Computed values

Q: What does r²SCAN give for the (101) orthorhombic Ti2Ge surface (Pnma, #62)?
A: The work function is 4.04 eV.

Task: estimate the r²SCAN result for the (113) tetragonal CaPd6Bi surface (P4/mmm, #123).
Answer: work function 4.12 eV

Q: What does r²SCAN give for the (110) cubic Ir2BeAl surface (Fm-3m, #225)?
A: The work function is 5.00 eV.

Q: What does r²SCAN give for the (311) surface of Ru2FeSn (Fm-3m)?
A: The work function is 4.30 eV.

Q: What does r2SCAN+rVV10 give for the (101) orthorhombic CaAuIn surface (Pnma, #62)?
A: The work function is 3.11 eV.

Q: What does GGA-PBEsol give for the (1-10) triclinic CoNi7Si8 surface (P-1, #2) (treated as non-magnetic)?
A: The work function is 4.56 eV.

Task: estimate the r²SCAN result for the (131) orthorhombic CeCu4Al surface (Cmmm, #65).
Answer: work function 3.58 eV

Task: estimate the r²SCAN result for the (102) orthorhombic TmWC2 surface (Pnma, #62).
Answer: work function 3.46 eV